DFT-r2SCAN predicts that the (11-20) surface of BeCdHgSe3 in P3m1 (4.1 Å film) has a valence band maximum below the vacuum level of 6.18 eV. LAK predicts that the (10-10) rhombohedral PbSnS2 surface in R-3m, No. 166 (8.3 Å thin film) has a valence band maximum below the vacuum level of 4.58 eV.